Calculated properties

Formula & Space group & Method & Lowest zone-center optical phonon frequency (negative if imaginary) [cm^-1] \\
\hline
monoclinic In3GaP3Sb & No. 6 & DFT (PBEsol) & 30.42 \\
monoclinic Ge3Sn3N8 & No. 6 & PET-MAD-S 1.6 (machine-learned potential) & 67.26 \\